First-principles data

Task: estimate the harmonic transition-state theory on r2SCAN+rVV10//rev-vdW-DF2 result for the elementary step Ti(CH3C(CH3)O)_ad → Ti_ad + CH3C(CH3)O_ad on aluminum-terminated Al3Ti(110) (remark: the same calculation in rev-vdW-DF2 missed its lab check on barriers; may include the slab's own magnetism).
Answer: base-10 logarithm of the forward reaction rate constant in s⁻¹ at 200 °C -3.6, base-10 logarithm of the forward reaction rate constant in s⁻¹ at 300 °C -0.8 and base-10 logarithm of the forward reaction rate constant in s⁻¹ at 400 °C 1.2

Q: What does RPBE//rev-vdW-DF2 give for CH3NCH adsorbed on Mo(321) (remark: the same calculation in rev-vdW-DF2 missed its lab check)?
A: The formation energy w.r.t. CH4(g) + NH3(g) + H2(g) is 1.88 eV.

Q: What does optB88-vdW//r2SCAN+rVV10 give for the reaction O-H* + Hf(NMe2)4 → O-Hf(NMe2)3* + HNMe2 (Hf(NMe2)4 = tetrakis(dimethylamido)hafnium) at a full inhibitor layer of aniline (bound by aniline + OH* → C6H6N* + H2O; 2.7 per nm²) on a-TiO2 slab with 4.1 surface OH per nm² (1.46 nm² cell) (remark: not checked against measurements; a surface atom is drawn up, over an unknown barrier; one patch of a glass that a learned potential made)?
A: The ΔEr for forming the adsorbed products from the non-interacting reactants is -2.39 eV and the reaction energy including product desorption, relative to the separated reactants is -0.82 eV.

Q: What does DFT (r2SCAN) give for an O atom (bonded to 2 Ga and 1 Zn; 2.93 Å from the defect) at an O vacancy holding two H (charge +2; as one H on metal and a hydroxyl; the missing O was bonded to 3 Ga; nearest metals Ga at 1.6 Å, Ga at 2.0 Å, Ga at 2.3 Å, Zn at 3.1 Å and Ga at 3.2 Å) in amorphous ternary oxide containing gallium and zinc in a mole ratio of 2 to 1 (remark: not checked against measurements; a learned potential made the glass; without the cell's charged background, about 0.2 eV higher per unit of positive charge; with the core hole its sign may differ)?
A: The initial-state contribution to the O 1s binding energy shift from the average over O atoms in the defect-free film is 0.20 eV and the defect-induced initial-state shift in the O 1s binding energy of the same atom is 0.20 eV.

Q: What does one-shot HSE06 on r2SCAN+rVV10 orbitals and geometries give for a free-standing (110) film of 5 cation layers cut from polar orthorhombic (Pmn21) HfO2 (indexed on a 3.4 × 5.1 × 3.8 Å cell, with 2 × (O replaced by NH) on each face per 47 Å² cell) (remark: not checked against measurements; sensitive to the arrangement of H; the k-mesh can miss a band edge)?
A: The electron affinity from the bulk CBM, averaged over both surfaces is 1.47 eV.

Q: What does r2SCAN+rVV10 give for a capacitor stack at 0 V (film: wurtzite Al0.67Sc0.33N (0001), both electrodes: B-terminated ZrB2 (0001)) (8 cation planes thick, ordered alloy with zigzag chains of the rarer cation, AlB2-type ZrB2 strained to fit the film, abrupt single-domain model) (remark: not checked against measurements)?
A: The polarisation perpendicular to the film for its central atomic structure at E = 0, relative to the h-BN-like layered phase is 113.5 μC/cm2, the electric displacement field at the center of the film is 116.6 μC/cm2, the out-of-plane strain at the film center relative to bulk with the same in-plane lattice parameters is 0.8 % and the bulk value of the average out-of-plane cation–anion polar shift is 0.50 Å.

Task: estimate the DFT (r2SCAN) result for an In atom (bonded to 5 O and 1 H; to 5 O without the defect; 1.84 Å from the defect) at interstitial H (charge -1; as H on metal; nearest metals Zn at 1.7 Å, In at 1.8 Å, Ga at 3.0 Å, Zn at 3.0 Å and Ga at 3.5 Å) in amorphous phase of InGaZnO4 (270 K/ps quench) (remark: such values missed their lab check, which had only other elements; a learned potential made the glass; usually not the lowest form at this charge).
Answer: quadrupole coupling constant C_Q of ¹¹⁵In -318 MHz and asymmetry ηQ of the quadrupole coupling tensor 0.80

Task: estimate the ωB97M-V//ωB97X-D3(BJ) result for gaseous AuF2 (name: gold difluoride) (remark: not a one-electron transition, so may not be a spectrum's first strong band).
Answer: F 2p character of the orbital vacated on vertical ionization 62 %, Au 5d character of the orbital vacated on vertical ionization 38 % and hole-orbital RMS radius (vertical ionisation) 1.7 Å

Task: estimate the DFT (r2SCAN) result for phosphorus-substituted Al0.75Sc0.25N in the wurtzite structure at an anion-site concentration of 2.08% (stress-free, one quasi-random Al36Sc12PN47 cell) (remark: the same calculation in r2SCAN+rVV10 missed its lab check).
Answer: k_t² 14.1 %

Task: estimate the rev-vdW-DF2 result for single Au atom on freestanding monolayer 1H-TaS2 with a V_Ta defect (remark: not checked against measurements; a trap on the path costs more to leave; leaving the opening costs more).
Answer: energy barrier for passing through the monolayer from the landing site 0.24 eV

Q: What does ωB97X-D3(BJ) give for the transition state of the gas-phase reaction Mo(N(CH3)2)4 + SiH3OH → Mo(N(CH3)2)3(OSiH3) + HN(CH3)2 (singlet path; second reactant: a molecular model of a lone silanol, in its smallest model; surface modeled: silica)?
A: The unsigned imaginary frequency νi is 350 cm^-1 and the Hirshfeld fragment charge (first reactant) is 0.15 e.

Task: estimate the r2SCAN+rVV10 result for the reaction Zr-O + H2 → Zr-H + H-O of one molecule with one Zr-O bond in non-crystalline ZrO2 (at one 2.12 Å bond picked as typical, with the attacked Zr bonded to 7 O, and the leaving O to 3 Zr at angles of 107° and 108° to the bond) (remark: not checked against measurements; a learned potential made the glass; the search is unsure in glasses with a metal).
Answer: encounter complex energy relative to the infinitely separated molecule and glass 1.24 eV